Computed values

Formula; Space group; System; Method; Remark; Aluminum-27 A-tensor principal value closest to zero [MHz]; Intermediate-magnitude principal value of the ²⁷Al hyperfine tensor [MHz]; Principal ²⁷Al hyperfine coupling of largest magnitude [MHz]
alpha-Al2O3; R-3c; N on O's site next to Zr on Al's site, charge -1, spin 1/2, about C1 symmetry, nucleus: Al with 6 O at 1.81 to 1.99 Å, 3.58 Å from the atom with the most spin; DFT-HSE06; the isotropic part lacks core polarization; 14.2; 14.5; 16.7
wurtzite aluminum nitride; #186; substitutional iron impurity at the aluminum site (FeAl), charge 0, spin 5/2, about C3v symmetry, nucleus: Al with 4 N at 1.89 to 1.90 Å, 4.97 Å from the atom with the most spin; DFT-HSE06; the isotropic part lacks core polarization; 0.07; 0.07; 0.66